| Compound | Symmetry | System | Theory | Remark | Result |
|---|---|---|---|---|---|
| hydroxylated (0001) surface of α-Al₂O₃ at a bridging OH coverage of 15.3 nm⁻² | - | band of the bend of CH bonded to two C and Ru (mixed with the skeletal bend at CH bonded to two C and Ru; the 5th highest in wavenumber of 7 such; 3 modes per cell) at the reacting site after the step Ru(chd)(CO)3 → Ru(chd)(CO)2* + CO (chd = 1,3-cyclohexadiene), 1.4 nm² cell | r2SCAN+rVV10 | not checked against measurements; the product may have lower forms | IR intensity per cell from the dynamic dipole normal to the surface 2.3 km/mol |
| cubic ZnS (F-43m) doped with Cl on 6.25% of the S sites (1.6×10²¹ cm⁻³) | - | periodic array of neutral dopants, at the undoped r2SCAN lattice, no spin-orbit coupling | HSE06 on r2SCAN geometries | not checked against measurements | Fermi energy measured from the bottom of the conduction band for rigid filling of the undoped host bands with as many electrons 1.219 eV; rigid-band density of states at the Fermi level of the undoped host at the same electron concentration 6.5e+21 per eV per cm³ |
| WSi2 | I4/mmm | Cd migration by the vacancy mechanism, on Si's site, paired with a vacancy of Si | PBEsol on r2SCAN geometries | not checked against measurements; activation energies built on it missed their lab check | migration energy in the (001) plane 0.81 eV; upper bound on the barrier to 3D long-range migration, Em 1.58 eV; highest transition-state energy among the impurity hops, referenced to the ground-state impurity–vacancy complex 0.51 eV |
| short-circuited Ir/o-Hf₀.₅Zr₀.₅O₂/Ir heterostructure (polar Pca2_1 phase, all layers (111)-oriented) | - | 6 cation planes thick, ordered alloy, fcc Ir strained to fit the film, abrupt single-domain model, polarization counted from cubic fluorite, with 1/2 O added and 1/2 H added for each outermost cation at its top interface, polarized away from the top interface | r2SCAN+rVV10 | the same calculation in HSE06 missed its lab check | electron barrier height for polarization directed away from the interface 2.59 eV; n-type Schottky barrier with polarisation pointing towards the interface 2.33 eV; hole injection barrier at the electrode from which the polarization points away 2.01 eV; hole barrier Φh at the interface with positive bound polarization charge 2.26 eV |
| zirconium disilicide | Cmcm | isolated [100] nanowire with a diameter of 0.59 nm, made, 6 atoms per repeat, as Zr2Si4 | RPBE on rescaled r2SCAN geometries | not checked against measurements | E − E_bulk per atom at 0 K 1.306 eV per atom; surface excess energy based on nominal area at 0 K 1.82 J/m^2 |
| the aqueous oxidation of the Ge-Si bond of GeH(OH)2-SiH3 (a cluster model of SiGe) by H2O2 | - | 3 further explicit waters, etchant at 1 mol/L, multistep oxidation | r2SCAN-D4/SMD//B3LYP-D4 | this method missed its lab check | Gibbs free energy of the first transition state (Si-O bond formation and 2 H transfers) relative to the separated reactants at 25 °C 65.3 kJ/mol; ΔG(IM1) vs. separated reactants (bond intact, 25 °C) 56.5 kJ/mol |
| nickel monoaluminide | Pm-3m | in shear on (112) along [11-1], other stresses relaxed | r²SCAN | this method missed its lab check; in r2SCAN an instability sets in before the peak | ideal shear strength (first maximum of the true stress) 18.2 GPa; theoretical strength as a fraction of the shear modulus (τth/μ) 0.333 |
| Pca2_1 HfO₂:(Al,Y) with 3.12% Al and 3.12% Y on the cation sublattice and 1.56% charge-compensating V_O on the O sublattice | - | stress-free, one quasi-random Hf30AlYO63 cell, uniform polarization reversal through the tetragonal structure | LDA | the same calculation in r2SCAN+rVV10 missed its lab check; the tetragonal structure is distorted; real films switch at far lower fields | intrinsic coercive field from the maximum slope of the switching path, forward 19.0 MV/cm; intrinsic coercive field for backward switching, from the steepest slope of the energy path 16.2 MV/cm |